HfZrSn (space group P-62m), (10-10) surface, 13.3 Å film by r2SCAN => computed electronic band gap 0.00 eV
Mg2YSi2 (space group P4/mmm), neutral Si-on-Mg antisite (site 2 of 2), 30-atom cell by HSE06 => DOS within ~0.4 eV of EF 0.298 states/eV per atom
HfAg, thin film exposing the (001) face, about 13 Å thick, with Ta for the outermost Hf by PBEsol => DOS within ~0.2 eV of EF 0.898 states/eV per atom
ordered BeSe0.5Te0.5 (space group I-42d), (110) slab, 7.6 Å film by HSE03 => computed electronic band gap 2.75 eV
B5P2AsSb2 (space group Imm2) by PBEsol => electron band mass 0.39 m_e
tetragonal potassium tetrahydridoborate, (100) slab, 11.6 Å film by PBEsol => valence band maximum below the vacuum level 6.40 eV
CdZn5S4Se2 (space group Pm), Se_S^0 (site 3 of 4), 24-atom cell, from the pure elements by MACE-MPA-0+D3(BJ) (machine-learned potential) => E_f 0.38 eV
Ga2In2P3As (space group Cmm2) by PET-OMat-S+D3(BJ) (machine-learned potential) => bulk modulus 69 GPa
Pt2Ni3Sn4 (space group P3m1), Va_Ni^0 (next to 2 Pt and 6 Sn), 36-atom cell, from the pure elements by HSE06 (remark: doubtful: it includes the strain energy of another functional's geometry) => E_f 1.07 eV
LaYMg6 (space group P4/mmm) by r2SCAN => volume 25.4 A^3/atom
Sc8CS4 (space group R-3m), Zr substituting for Sc (4-fold site), 3.12% Zr by r2SCAN => DOS within ~0.4 eV of EF 0.546 states/eV per atom
Cu2GeSeTe2 (space group Imm2), (010) surface, 12.3 Å film by HSE06 (remark: doubtful) => DOS within ~0.2 eV of EF 0.120 states/eV per atom
Mg2Cu3Si (space group P63/mmc) by PBEsol+D3(BJ) => DOS within ~0.4 eV of EF 0.230 states/eV per atom
bismuth oxyselenide (space group I4/mmm) by HSE06 => computed largest Eg near the Fermi energy 1.121 eV, computed energy gap between occupied and unoccupied states 1.121 eV
tin monocarbide (space group P2/m) by revTPSS => DOS within ~0.4 eV of EF 0.084 states/eV per atom
silver(I) tricyanomethanide (space group Ima2) by DD-RSH-CAM => computed largest Eg near the Fermi energy 6.275 eV, computed energy gap between occupied and unoccupied states 6.275 eV
Mg4Pt2AgPd5 (space group C2/m) by SCAN+rVV10 => computed electronic band gap 0.00 eV
Mg3La2Pd2, (100) film, about 14 Å thick (on the ordered crystal's own axes) by HSE06 => work function φ 2.94 eV
CoFe2Se4 (space group C2/m), (010) slab, 3.5 Å film by PBEsol (remark: doubtful) => work function φ 4.83 eV
GaAlBP3 (space group P1) by r2SCAN => volume 17.2 A^3/atom
CoPd (space group P-6m2) by r2SCAN => volume 13.1 A^3/atom
KNa2P, (110) film, about 8 Å thick (on the ordered crystal's own axes), with Li for the outermost Na by HSE06 => valence band maximum below the vacuum level 3.42 eV
Fe3Sn (space group Pm-3m), (111) slab, 4.3 Å film by PBEsol => surface energy σ 1.41 J/m2
YNi4P2 (space group P42/mnm), (001) slab, 5.3 Å film by PBEsol => DOS within ~0.2 eV of EF 0.921 states/eV per atom
CoPtCu2 (space group I-4m2) by MACE-MPA-0 (machine-learned potential) (remark: without LO-TO splitting) => highest optical phonon frequency at Γ 210 1/cm
Mo6MnTe6 (space group C2/m) by HSE06 (remark: not the ground state) => DOS within ~0.4 eV of EF 0.128 states/eV per atom, spin polarization near the Fermi level -20.15 %, max. atomic spin moment ms 4.559 Bohr magnetons
InGaAl3N5 (space group Imm2), Ga_In^0, 50-atom cell by DD-PBE0 => computed largest Eg near the Fermi energy 3.703 eV, computed energy gap between occupied and unoccupied states 3.703 eV
Sr2AuAl (space group R3m), Va_Sr^0 (site 2 of 2), 52-atom cell, from the pure elements by HSE06 (remark: doubtful: it includes the strain energy of another functional's geometry) => E_f 1.93 eV
TiZn2 Laves phase, (10-10) slab, 8.6 Å film by r2SCAN => work function φ 4.10 eV
IrPt (space group I41/amd), (001) surface, 3.9 Å film by r2SCAN+SOC (remark: doubtful: it includes the strain energy of another functional's geometry) => surface energy σ 2.48 J/m2
AgNCO (space group R-3) by HSE06 => computed largest Eg near the Fermi energy 4.227 eV, computed energy gap between occupied and unoccupied states 4.227 eV
Ca3Co4Ga2 (space group C2/m) by PBEsol => DOS within ~0.2 eV of EF 0.569 states/eV per atom, spin polarization near the Fermi level -8.73 %, G_VRH 30.50 GPa, modulus of elasticity (Hill average) 80.68 GPa, max. atomic spin moment ms 1.138 Bohr magnetons, Poisson's ratio from the Hill-averaged bulk and shear moduli 0.323